{"formula": "restructured a-SiO2 terminated by free OH after adsorption of 5.5 HF molecules per nm²", "case": "removal of one surface atom as SiF4(g), 1.45 nm² supercell", "xc": "RPBE//r2SCAN+rVV10", "remark": "not checked against measurements; a rebuilt layer, which a real surface needn't reach; an upper bound; one patch of a glass that a learned potential made", "energy required for removal at the least strongly held site found, any ligands being taken from the surface [eV]": -0.02}
{"formula": "Cl-exchanged Si(100)-(2×1):H (one H per dimer atom) with 5.1 H per nm² converted to Cl", "case": "removal of one surface atom as SiCl4(g), 1.18 nm² supercell", "xc": "r2SCAN+rVV10", "remark": "not checked against measurements; an upper bound", "energy required for removal at the least strongly held site found, any ligands being taken from the surface [eV]": 5.98}
{"formula": "initially bare Ge(100), with buckled dimers (p(2×2)), after adsorbing 12.5 Cl per nm²", "case": "removal of one surface atom as GeCl2(g), 1.28 nm² cell", "xc": "RPBE//r2SCAN+rVV10", "remark": "not checked against measurements; a rebuilt layer, which a real surface needn't reach; an upper bound", "energy required for removal at the least strongly held site found, any ligands being taken from the surface [eV]": 0.54}
{"formula": "(2×1)-reconstructed Si0.5Ge0.5(100) surface with every dimer atom capped by a single Cl, after adsorbing 19.6 × 10¹⁴ O atoms/cm²", "case": "removal of one surface atom as GeO(g), 1.23 nm² supercell", "xc": "rev-vdW-DF2//r2SCAN+rVV10", "remark": "not checked against measurements; a rebuilt layer, which a real surface needn't reach; an upper bound; one random arrangement of the alloy", "energy required for removal at the least strongly held site found, any ligands being taken from the surface [eV]": 2.53}
{"formula": "copper (110) surface, bare before adsorption, with 16.7 × 10¹⁴ Br atoms/cm² adsorbed", "case": "removal of one surface atom as CuBr(g), 0.72 nm² supercell", "xc": "r2SCAN+rVV10", "remark": "not checked against measurements; a rebuilt layer, which a real surface needn't reach; an upper bound", "energy required for removal at the least strongly held site found, any ligands being taken from the surface [eV]": 3.08}
{"formula": "bare 2×1-reconstructed diamond(100), dimers symmetric, following hydrogen adsorption to 7.9 × 10¹⁴ cm⁻²", "case": "removal of one surface atom as CH2(g), 1.01 nm² supercell", "xc": "HSE06//r2SCAN+rVV10", "remark": "not checked against measurements; an upper bound; r2SCAN+rVV10's magnetism here may be an artefact", "energy required for removal at the least strongly held site found, any ligands being taken from the surface [eV]": 10.45}
{"formula": "restructured bare (001) surface of monoclinic HfO2 following uptake of 5.7 HCl per nm²", "case": "removal of one surface atom as H2O(g), 1.05 nm² supercell", "xc": "r2SCAN+rVV10", "remark": "not checked against measurements; a rebuilt layer, which a real surface needn't reach; an upper bound", "energy required for removal at the least strongly held site found, any ligands being taken from the surface [eV]": 1.65}
{"formula": "nickel (110) surface, bare before adsorption, with 2.9 × 10¹⁴ H atoms/cm² adsorbed", "case": "removal of one surface atom as Ni(g), 0.68 nm² supercell", "xc": "RPBE//r2SCAN+rVV10", "remark": "not checked against measurements; an upper bound; its electronic state is in doubt", "energy required for removal at the least strongly held site found, any ligands being taken from the surface [eV]": 4.43}